At the PBEsol (partly with r²SCAN force constants) + T-matrix and Boltzmann transport level, Sn on C's site in 4H-SiC (space group P63mc) (4H polytype, hexagonal (h) C site, charge +1, 1 unpaired electron, no free-carrier scattering, 1e20 defects/cm³, 300 K, relaxation-time approximation) (remark: the same calculation in r2SCAN missed its lab check on dopants that give free carriers; the defect's scattering is probably a little low; leaves out scattering by the defect's spin or reorientation; rough, as its electronic state depends on the k-points; sensitive to a small gap between the defect's levels) shows a vibrational frequency below which modes carry 50% of the phonon heat flux of 2.5 THz and a cutoff phonon mean free path for 50% accumulation of κ_lat of 560 nm.
According to r²SCAN+rVV10, MeCHO adsorbed on Si(100)-(2×1), with one H on each dimer atom (coverage 0.85 per nm², intact) (remark: at best metastable, as a reacted form is lower in r2SCAN+rVV10) has an adsorbate net charge from Bader analysis of -0.03 e and a shift in the local vacuum level above the surface upon adsorption of -0.71 eV.
At the r²SCAN+rVV10 level, a free-standing TiO2(001) thin film (rutile, P42/mnm, 9 cation layers) (bare) (remark: not checked against measurements) shows a surface stress σs parallel to the 4.58 Å side of the cell (+ tensile, − compressive) of 1.28 N/m, a surface stress component perpendicular to the 4.58 Å axis (positive in tension) of 1.28 N/m and an absolute in-plane shear surface stress parallel to the 4.58 Å cell edge of 3.54 N/m.
According to r²SCAN+rVV10, the reaction Hf* + 4 F* + 2 CH4(g) → Hf vacancy + HfF2(CH3)2(g) + 2 HF(g) at a top Hf atom (originally bonded to 6 F) on amorphous HfOF2 (1.39 nm² cell) (remark: this method missed its lab check on which materials etch; one site of one small amorphous model) has an overall reaction energy per atom removed of 7.65 eV.